Calculated properties

When interfacial Al replacing Ni in the CSL-matched NiAl(110)/AlN(000-1) interface with N-terminated wurtzite AlN (preferred site, one antisite defect in every 0.93 nm², 8:11 surface cells coincident, 12.4° twist, AlN lattice strained by 3.7% and -2.7%) is calculated with r²SCAN (remark: an idealized interface, with no sites tried inside the AlN), the closest Al-Ni contact of the antisite atom is 2.40 Å, the minimum Al-Al interatomic distance measured from the antisite atom is 2.66 Å, the QTAIM charge of the Al antisite atom is 1.95 e and the site volume of the Al antisite atom by Voronoi analysis is 12.1 Å^3.